Calculated properties

r2SCAN run on orthorhombic Mo₂AmCsO₈ (space group Pccm) finished: nearest neighbours (Mo–O) = 1.72 Å, nearest neighbours (Am–O) = 2.37 Å, nearest neighbours (Cs–O) = 3.12 Å
r2SCAN run on VRu3P2 (space group Pmc21) finished: nearest neighbours (Ru–P) = 2.25 Å, nearest neighbours (V–P) = 2.43 Å
r2SCAN run on La4Ru2Ag (space group Cc) finished: nearest neighbours (La–Ru) = 2.49 Å, nearest neighbours (Ru–Ag) = 2.91 Å
r2SCAN run on orthorhombic Cu₂Mg₃Sc₂ (space group Cmmm) finished: nearest neighbours (Cu–Cu) = 2.54 Å, nearest neighbours (Mg–Cu) = 2.66 Å, nearest neighbours (Sc–Cu) = 2.70 Å, nearest neighbours (Mg–Mg) = 3.13 Å
r2SCAN run on monoclinic Ru₂Ga₂Cu₃CaO₁₂ (space group C2/m) finished: nearest neighbours (Cu–O) = 1.91 Å, nearest neighbours (Ga–O) = 1.95 Å, nearest neighbours (Ru–O) = 1.95 Å, nearest neighbours (Ca–O) = 2.59 Å
r2SCAN+U run on Li3Mn(PO4)2 (space group C2/c) finished: nearest neighbours (P–O) = 1.53 Å, nearest neighbours (Mn–O) = 1.87 Å, nearest neighbours (Li–O) = 1.96 Å
r2SCAN run on trigonal Al₆Au₃Co (space group P3m1) finished: nearest neighbours (Co–Al) = 2.36 Å, nearest neighbours (Au–Al) = 2.52 Å
r2SCAN run on tetragonal In₃Ag₄MgBa₂ (space group P4̄m2) finished: nearest neighbours (Ag–In) = 2.81 Å, nearest neighbours (Mg–Ag) = 2.83 Å, nearest neighbours (Ba–Ag) = 3.67 Å
r2SCAN+rVV10 run on orthorhombic CdK₂Cl₃F (space group Immm) finished: nearest neighbours (Cd–F) = 2.18 Å, nearest neighbours (Cd–Cl) = 2.56 Å, nearest neighbours (K–Cl) = 3.07 Å
r2SCAN run on trigonal Hg₂CaCs₃F₉ (space group P3̄m1) finished: nearest neighbours (Ca–F) = 2.24 Å, nearest neighbours (Hg–F) = 2.30 Å, nearest neighbours (Cs–F) = 3.19 Å
r2SCAN+rVV10 run on tetragonal Hg₄TeSe₂S (space group I4̄2m) finished: nearest neighbours (Hg–S) = 2.56 Å, nearest neighbours (Hg–Se) = 2.67 Å, nearest neighbours (Hg–Te) = 2.80 Å
r2SCAN run on rhombohedral Pd₉Sc₂Ba (space group R3̄m) finished: nearest neighbours (Pd–Pd) = 2.58 Å, nearest neighbours (Sc–Pd) = 3.05 Å, nearest neighbours (Ba–Pd) = 3.10 Å
r2SCAN+rVV10 run on orthorhombic PbCs₂Cl₃F (space group Immm) finished: nearest neighbours (Pb–F) = 2.37 Å, nearest neighbours (Pb–Cl) = 2.81 Å, nearest neighbours (Cs–Cl) = 3.40 Å
r2SCAN+U run on monoclinic V₂MnMgO₆ (space group C2/c) finished: nearest neighbours (V–O) = 1.72 Å, nearest neighbours (Mg–O) = 2.05 Å, nearest neighbours (Mn–O) = 2.10 Å
r2SCAN run on Zr6VTe2 (space group P-62m) finished: nearest neighbours (Zr–V) = 2.67 Å, nearest neighbours (Zr–Te) = 3.00 Å
r2SCAN run on triclinic Zr₄Pb₃CaO₁₂ (space group P1) finished: nearest neighbours (Zr–O) = 2.03 Å, nearest neighbours (Ca–O) = 2.43 Å, nearest neighbours (Pb–O) = 2.45 Å